Calculated properties

RPBE+D3(BJ) gives Al₄AsP₂Sb [Cm] (remark: doubtful: it includes the strain energy of another functional's geometry) a ΔE_mix vs. Cm Al₄As₃Sb and Cm Al₄P₃Sb of -2.671 meV/atom. PET-MAD-S 1.6 (machine-learned potential) gives the Sn_Bi defect in BiRuO₃ [R3c] (substituted fraction x = 1/6) a substitutional energy of -0.3 eV. MS2 predicts that Cs4BaNa7 [P-3m1] has a density of electronic states g(E) within roughly 0.4 eV on either side of the Fermi level of 0.729 states/eV per atom. HSE06@PBE predicts that the (010) face of AgTlTe [Pnma] (9.7 Å thick) has a calculated minimum vertical band gap of 1.566 eV. HSEsol gives the (001) face of Mg₄Sb₂O [I4/mmm] (14.4 Å thick) a calculated minimum vertical band gap of 1.040 eV. r²SCAN predicts that the Si_Al defect in AuAlAsBr [Cc] (substituted fraction x = 1/8) (remark: doubtful: it includes the strain energy of another functional's geometry) has a substitutional energy of 2.1 eV. PET-OMat-S (machine-learned potential) gives Ir₂PtPdSi₄ [Pm] an atomic volume of 15 Å³ per atom. PBEsol gives the (0001) face of ω-Ti (7.5 Å thick) a density of electronic states g(E) within roughly 0.2 eV on either side of the Fermi level of 1.538 states/eV per atom. PET-OMAD-S (machine-learned potential) predicts that the (010) face of MgLa₆In [Cm] (3.8 Å thick) has a surface energy γ of 0.8 J/m2. PBEsol predicts that MoPtNi [Imm2] has a lattice constant a of 2.696 Å, a unit-cell edge length b of 3.756 Å and a unit-cell edge length c of 7.983 Å. MACE-MPA-0+D3(BJ) (machine-learned potential) gives the neutral V_O defect (site 2 of 3) in GeSi₂O₆ [C2] (36-atom supercell, elemental reference states) a ΔE_f of 6.0 eV. PBEsol predicts that a neutral Ti-on-Hf antisite (site 2 of 2) in Hf2ZrTiO8 [P2] (36-atom cell, from the pure elements) (remark: doubtful) has a ΔE_f of 1.7 eV.